{"compound": "AuSiAs", "space_group": "R3m", "system": "temperature: 300", "method": "r2SCAN", "phonon thermal conductivity κph in the direction where it is highest, from the Boltzmann equation with r2SCAN at 300 K [W/m-K]": 17.48, "isotopically pure average lattice thermal conductivity at 300 K (r2SCAN, BTE) [W/m-K]": 13.46, "relative weight of four-phonon processes in the scattering of heat-conducting phonons at 300 K (r2SCAN Boltzmann transport) [%]": 27.4, "κ-weighted median phonon MFP (r2SCAN, BTE, 300 K) [nm]": 34.8, "lattice thermal conductivity κa at 300 K from r2SCAN BTE calculations [W/m-K]": 11.38, "lattice thermal cond. κ_latt ∥ b (T = 300 K, r2SCAN, Boltzmann eq.) [W/m-K]": 11.38}
{"compound": "Cd1 Cl2", "space_group": "P-3m1, #164", "system": "temperature: 300", "method": "r2SCAN+rVV10", "phonon thermal conductivity κph in the direction where it is highest, from the Boltzmann equation with r2SCAN at 300 K [W/m-K]": 3.60, "isotopically pure average lattice thermal conductivity at 300 K (r2SCAN, BTE) [W/m-K]": 2.71, "relative weight of four-phonon processes in the scattering of heat-conducting phonons at 300 K (r2SCAN Boltzmann transport) [%]": 11.6, "κ-weighted median phonon MFP (r2SCAN, BTE, 300 K) [nm]": 16.4, "lattice thermal conductivity κa at 300 K from r2SCAN BTE calculations [W/m-K]": 3.60, "lattice thermal cond. κ_latt ∥ b (T = 300 K, r2SCAN, Boltzmann eq.) [W/m-K]": 3.60}
{"compound": "As3 Ge3 Rb1", "space_group": "Pnma, #62", "system": "temperature: 300", "method": "r2SCAN", "phonon thermal conductivity κph in the direction where it is highest, from the Boltzmann equation with r2SCAN at 300 K [W/m-K]": 4.95, "isotopically pure average lattice thermal conductivity at 300 K (r2SCAN, BTE) [W/m-K]": 2.21, "relative weight of four-phonon processes in the scattering of heat-conducting phonons at 300 K (r2SCAN Boltzmann transport) [%]": 11.4, "κ-weighted median phonon MFP (r2SCAN, BTE, 300 K) [nm]": 16.4, "lattice thermal conductivity κa at 300 K from r2SCAN BTE calculations [W/m-K]": 0.98, "lattice thermal cond. κ_latt ∥ b (T = 300 K, r2SCAN, Boltzmann eq.) [W/m-K]": 4.95}
{"compound": "Al1 As1 Ge2 Si2", "space_group": "Pmn2_1, #31", "system": "temperature: 300", "method": "r2SCAN+rVV10", "phonon thermal conductivity κph in the direction where it is highest, from the Boltzmann equation with r2SCAN at 300 K [W/m-K]": 89.17, "isotopically pure average lattice thermal conductivity at 300 K (r2SCAN, BTE) [W/m-K]": 86.36, "relative weight of four-phonon processes in the scattering of heat-conducting phonons at 300 K (r2SCAN Boltzmann transport) [%]": 11.8, "κ-weighted median phonon MFP (r2SCAN, BTE, 300 K) [nm]": 595.8, "lattice thermal conductivity κa at 300 K from r2SCAN BTE calculations [W/m-K]": 89.17, "lattice thermal cond. κ_latt ∥ b (T = 300 K, r2SCAN, Boltzmann eq.) [W/m-K]": 58.30}
{"compound": "Mg1 Te1", "space_group": "R-3m, #166", "system": "temperature: 300", "method": "r2SCAN+rVV10", "phonon thermal conductivity κph in the direction where it is highest, from the Boltzmann equation with r2SCAN at 300 K [W/m-K]": 2.52, "isotopically pure average lattice thermal conductivity at 300 K (r2SCAN, BTE) [W/m-K]": 2.40, "relative weight of four-phonon processes in the scattering of heat-conducting phonons at 300 K (r2SCAN Boltzmann transport) [%]": 8.7, "κ-weighted median phonon MFP (r2SCAN, BTE, 300 K) [nm]": 17.6, "lattice thermal conductivity κa at 300 K from r2SCAN BTE calculations [W/m-K]": 2.31, "lattice thermal cond. κ_latt ∥ b (T = 300 K, r2SCAN, Boltzmann eq.) [W/m-K]": 2.31}
{"compound": "In1 Se6 Y3", "space_group": "Cmc2_1, #36", "method": "r2SCAN+rVV10", "phonon thermal conductivity κph in the direction where it is highest, from the Boltzmann equation with r2SCAN at 300 K [W/m-K]": 2.50}
{"compound": "Ba1 Sn1 Sr1", "space_group": "F-43m, #216", "system": "temperature: 300", "method": "r2SCAN", "phonon thermal conductivity κph in the direction where it is highest, from the Boltzmann equation with r2SCAN at 300 K [W/m-K]": 2.15, "isotopically pure average lattice thermal conductivity at 300 K (r2SCAN, BTE) [W/m-K]": 2.17, "relative weight of four-phonon processes in the scattering of heat-conducting phonons at 300 K (r2SCAN Boltzmann transport) [%]": 8.0, "κ-weighted median phonon MFP (r2SCAN, BTE, 300 K) [nm]": 25.0, "lattice thermal conductivity κa at 300 K from r2SCAN BTE calculations [W/m-K]": 2.15, "lattice thermal cond. κ_latt ∥ b (T = 300 K, r2SCAN, Boltzmann eq.) [W/m-K]": 2.15}
{"compound": "Mg3HgTe4", "space_group": "P-43m", "system": "temperature: 300", "method": "r2SCAN+rVV10", "phonon thermal conductivity κph in the direction where it is highest, from the Boltzmann equation with r2SCAN at 300 K [W/m-K]": 2.23, "isotopically pure average lattice thermal conductivity at 300 K (r2SCAN, BTE) [W/m-K]": 2.28, "r2SCAN+rVV10 four-phonon scattering fraction for heat-carrying modes at 300 K [%]": 27, "κ-weighted median phonon MFP (r2SCAN, BTE, 300 K) [nm]": 20.5, "lattice thermal conductivity κa at 300 K from r2SCAN BTE calculations [W/m-K]": 2.23, "lattice thermal cond. κ_latt ∥ b (T = 300 K, r2SCAN, Boltzmann eq.) [W/m-K]": 2.23}